Calculated properties

NaGe2N3 [Cmc21]
functional: r2SCAN meta-GGA
lattice thermal conductivity along the most conductive direction at 300 K (BTE, r2SCAN): 32.79 W m⁻¹ K⁻¹